Computed values

With DFT (PBE), we obtain for In5PAs2Sb2 (R3m, no. 160) (1 GPa) a lattice constant a of 4.434 Å, a lattice constant c of 54.45 Å, a density of 5.365 g/cm³, a mean distance to the nearest neighbour of 2.683 Å, a shortest distance from In to its first shell of neighbours of 2.562 Å and a longest distance from In to its first shell of neighbours of 2.847 Å.

Calculations on WSeS (P-3m1) (+2.4% uniaxial strain along [1-100]) with PET-OMat-S+D3(BJ) (machine-learned potential) yield an energy relative to the unstrained cell of 6.411 meV/atom and a uniaxial stress, positive in tension of 4.529 GPa.